Calculations on a surface Si atom (bonded to 2 Si, and to 2 F of the adsorbate; level with the adsorbate-free surface's top heavy atom) beside reacted F2 (split into 2 × F (on Si)) on H-covered Si(100)-p(2×1) with all dimers doubly occupied (one H per dimer Si) (at a coverage of 0.85/nm²) with r2SCAN on r2SCAN+rVV10 geometries (remark: other products may be lower) yield a Bader atomic charge q(Si) in the electronic ground state of 1.44 e and an atoms-in-molecules (AIM) charge on Si with the core vacancy present and its charge counted of 0.88 e.